{"compound": "niobium pentoxide", "space_group": "Pmm2, orthorhombic", "system": "-0.5% biaxial strain in the (010) plane", "measured": "unstrained Nb2O5 (phase not stated): electron mass 3 m_e (density-of-states)", "method": "LDA", "conduction-band effective mass [m_0]": 0.53}
{"compound": "Lu3GaO6", "space_group": "R3, rhombohedral", "method": "LDA", "conduction-band effective mass [m_0]": 0.37}
{"compound": "Zn5HgS6", "space_group": "Pm, monoclinic", "system": "on the lattice of HgZn5Se6", "method": "LDA", "conduction-band effective mass [m_0]": 0.10}
{"compound": "NaSrLaWO6", "space_group": "F-43m", "method": "revPBE", "remark": "doubtful", "conduction-band effective mass [m_0]": 0.71}
{"compound": "Al2SiO5", "space_group": "Pnnm, orthorhombic", "system": "+4.5% uniaxial strain along [001]", "method": "r²SCAN+rVV10", "conduction-band effective mass [m_0]": 0.44}
{"compound": "KRbBrI", "space_group": "P4/mmm, tetragonal", "system": "+1.2% biaxial strain in the (001) plane", "method": "r²SCAN", "conduction-band effective mass [m_0]": 0.38}
{"compound": "SnZrS4", "space_group": "P2/m, monoclinic", "method": "r²SCAN+rVV10", "remark": "doubtful: the gap is so narrow that the bands may be inverted", "conduction-band effective mass [m_0]": 0.42}
{"compound": "Ca3AsSb", "space_group": "Pmm2, orthorhombic", "system": "+2% biaxial strain in the (001) plane, other dimensions held", "method": "LAK", "conduction-band effective mass [m_0]": 0.79}